C14H28N12O10 (space group P-1); r2SCAN+rVV10; volume: 8.0 Å³/atom